Crystal  Space group  System  Theory  Remark  Result
cubic scandium oxide  Ia-3, #206  As_i  r2SCAN  -  Bader charge of the As atom (defect charge +5) 2.71 e; Bader charge of the As atom (defect charge +3) 1.83 e; Bader charge of the As atom (defect charge +1) 0.63 e
beta-gallium oxide  C2/m, #12  As_O, at the 4i position with 3 Ga nearest neighbours at 1.87 Å on average  r2SCAN  -  Bader charge of the As atom (defect charge +5) 1.82 e; Bader charge of the As atom (defect charge +1) -0.07 e; Bader charge of the As atom (defect charge -1) -0.83 e
YAG (YAG)  -  As_Al, lattice site of multiplicity 16 and Wyckoff letter a, bonded to 6 O, bond lengths averaging 1.92 Å  r2SCAN  -  Bader charge of the As atom (defect charge +2) 2.95 e; Bader charge of the As atom (defect charge 0) 1.78 e
alpha-quartz silica  P3221, #154  As_Si  r2SCAN  -  Bader charge of the As atom (defect charge +1) 2.99 e; Bader charge of the As atom (defect charge 0) 2.31 e; Bader charge of the As atom (defect charge -1) 1.90 e
sinoite (disilicon dinitride oxide)  -  As_O  r2SCAN  this charge state isn't settled  Bader charge of the As atom (defect charge +1) -0.71 e
zinc blende gallium phosphide  F-43m, #216  As_P  r2SCAN  -  Bader charge of the As atom (defect charge 0) -0.80 e
corundum (alumina)  -  As_i  r2SCAN  -  Bader charge of the As atom (defect charge +3) 1.76 e; Bader charge of the As atom (defect charge +1) 0.43 e; Bader charge of the As atom (defect charge -1) -1.02 e
ZnInGaO4  R3m  As on Ga's site  r2SCAN  this charge state isn't settled  Bader charge of the As atom (defect charge +2) 2.84 e; Bader charge of the As atom (defect charge 0) 1.85 e
zinc blende aluminum phosphide  F-43m, #216  As_i  r2SCAN  -  Bader charge of the As atom (defect charge +1) -0.51 e; Bader charge of the As atom (defect charge 0) -1.00 e; Bader charge of the As atom (defect charge -1) -1.33 e
polar orthorhombic hafnium oxide  Pca21, #29  As_i  r2SCAN  the guest may have taken a host atom's site  Bader charge of the As atom (defect charge -3) -1.24 e
zinc blende boron nitride  -  As_i  r2SCAN  the guest may have taken a host atom's site  Bader charge of the As atom (defect charge +3) 2.22 e; Bader charge of the As atom (defect charge +1) 1.75 e; Bader charge of the As atom (defect charge 0) -0.85 e; Bader charge of the As atom (defect charge -1) -0.67 e
cubic SrTiO3  Pm-3m  As on Sr's site  r2SCAN  -  Bader charge of the As atom (defect charge +1) 1.81 e
zinc blende boron phosphide  -  As_B  r2SCAN  -  Bader charge of the As atom (defect charge +2) 0.09 e; Bader charge of the As atom (defect charge +1) 0.10 e; Bader charge of the As atom (defect charge 0) 0.11 e
4H-silicon carbide  P63mc, #186  As_C, 2b site, CN = 4 (Si), d_avg = 1.88 Å  r2SCAN  -  Bader charge of the As atom (defect charge +1) -2.04 e
rhombohedral yttrium oxyfluoride  R-3m, #166  As_i  r2SCAN  the guest may have taken a host atom's site  Bader charge of the As atom (defect charge +5) 2.82 e; Bader charge of the As atom (defect charge +3) 1.80 e; Bader charge of the As atom (defect charge -3) -1.66 e
B4C  Cm  As on C's site, on the 2a site with 6 B neighbours at a mean 1.74 Å  r2SCAN  -  Bader charge of the As atom (defect charge +1) -0.74 e; Bader charge of the As atom (defect charge -1) -0.49 e
tungstenite (tungsten disulfide)  P63/mmc, #194  As_W  r2SCAN+rVV10  this charge state isn't settled  Bader charge of the As atom (defect charge -2) 0.79 e
clean GaN(0001)-2×2 with Ga adatoms  -  neutral As atom on N's site, 1.05 nm² cell  r2SCAN+rVV10  includes a rearrangement of the surface  Bader charge of the As atom (in the fourth atomic layer) -1.07 e
2H-WSe2  P63/mmc  As on W's site  r2SCAN+rVV10  this charge state isn't settled  Bader charge of the As atom (defect charge -2) 0.43 e
anatase (titanium dioxide)  -  As_Ti  r2SCAN  this charge state isn't settled  Bader charge of the As atom (defect charge -1) 2.03 e
wurtzite indium nitride  -  As_N  r2SCAN  -  Bader charge of the As atom (defect charge +1) -0.87 e; Bader charge of the As atom (defect charge 0) -1.01 e
rutile germanium dioxide  P42/mnm, #136  As_Ge  r2SCAN  -  Bader charge of the As atom (defect charge +1) 2.94 e
2H-molybdenum diselenide  -  As_i  r2SCAN+rVV10  -  Bader charge of the As atom (defect charge +3) 0.79 e; Bader charge of the As atom (defect charge +2) 0.62 e; Bader charge of the As atom (defect charge -1) -0.18 e